PET-OMat-S (machine-learned potential) run on Sc₃BIn [R-3m, #166], N-on-B substitution, 1 in 7 finished: ΔE_sub = -4.12 eV